First-principles data

crystal & symmetry & functional & lowest optical phonon at the zone centre (negative if imaginary) [cm⁻¹] \\
\hline
S4 Sn1 Zr1 & P2/m & r2SCAN+rVV10 & 44.87 \\
Fe1 Ni2 & I4/mmm & PBE & 172.3 \\
Ru2Pt2NiAl5 & P4mm & MACE-MPA-0 (machine-learned potential) & 54.35 \\
Mo1 Si6 W2 & C2/m & MACE-MPA-0 (machine-learned potential) & 134.4 \\
Cs2AgCuO2 & C2/m & PBE & 20.83 \\
ordered Sc$_{0.5}$In$_{0.5}$N & P4/mmm & LDA & 152.6 \\
O3 Sn2 Zn1 & P2$_{1}$/m & r2SCAN+D3(BJ) & 48.15 \\
K2 Pb1 Si1 Te4 & C2/m & PET-MAD-S 1.6 (machine-learned potential) & 49.79 \\
Hf2CO & R-3m & PBE & 133.4 \\
As6 Ga1 In5 & Cm & PET-OMat-S+D3(BJ) (machine-learned potential) & 37.12 \\
Ni1 Si1 V1 & F$\bar{4}$3m & PBE & 268.4 \\
Cd6 Se1 Te5 & P31m & PET-OMat-S+D3(BJ) (machine-learned potential) & 24.33 \\
Ir1 O4 Ti1 & Cmmm & SevenNet-l3i5 (machine-learned potential) & 104.0 \\
Zr4TaC5 & I4/mmm & SevenNet-l3i5 (machine-learned potential) & 93.48 \\
Ge4 Si2 Ta3 & C222 & PBEsol & 86.88 \\
As2 Ir1 La1 Ni1 & P4/nmm & PBE & 33.14 \\
Au1 Cu1 In8 & C222 & PET-MAD-S 1.6 (machine-learned potential) & 27.79 \\
NiAgIn3 & P3m1 & PBE & 66.97 \\
Al4P3As & R3m & MACE-MPA-0 (machine-learned potential) & 73.47 \\
B1 In1 P1 Sb1 & P3m1 & PBEsol & 54.79 \\
ordered Mg$_{0.2}$Cd$_{0.8}$Se & R3m & PET-OMat-S (machine-learned potential) & 25.10 \\
Bi1 Sb1 Se1 Te2 & C2/m & PET-OMat-S+D3(BJ) (machine-learned potential) & 42.44 \\
HfZr2Ti2N5 & I4/mmm & PET-MAD-S 1.6 (machine-learned potential) & 81.43 \\
Cd1 P2 Sn1 & R3m & MACE-MPA-0 (machine-learned potential) & 52.15 \\
AgCuAl2 & P-6m2 & SevenNet-0 (machine-learned potential) & 56.95 \\
ordered PbSe$_{0.2}$Te$_{0.8}$ & C2/m & PET-MAD-S 1.6 (machine-learned potential) & 28.12 \\
Ge1 Sb2 Sn1 Te5 & Cm & PET-MAD-S 1.6 (machine-learned potential) & -93.01 \\
ordered Cd$_{0.2}$Zn$_{0.8}$S & R3m & PET-OMAD-S+D3(BJ) (machine-learned potential) & 37.10 \\
HgZnSeTe & P3m1 & LDA & 21.38 \\
ScVNO & R3m & PET-OMAD-S (machine-learned potential) & 244.2 \\
RuRhAgAl & F-43m & PBE & 144.3 \\
Ca1 Ga2 Ge1 Te1 & P6$_{3}$mc & PET-MAD-S 1.6 (machine-learned potential) & 35.25 \\